Q: What does DLPNO-CCSD(T)/CBS//B3LYP-D4 plus ωB97M-V/SMD solvation give for the aqueous cleavage of the Si-O bond of Si(CH3)3-OH (a cluster model of a low-k organosilicate) by water (3 further explicit waters, in pure water, direct path with no adduct) (remark: this method missed its lab check)?
A: The Δ‡G at 25 °C (greatest increase from the reactants or any preceding local minimum) is 170.8 kJ/mol and the base-10 logarithm of the per-bond Eyring rate (s⁻¹) in neat water at 25 °C is -17.1.